Simulation summary

PW91 predicts that NbWTi2O8 (#8) (remark: doubtful: it includes the strain energy of another functional's geometry) has a WTiO4–NbTiO4 mixing energy (Cm endmembers as reference) of -18.05 meV per atom.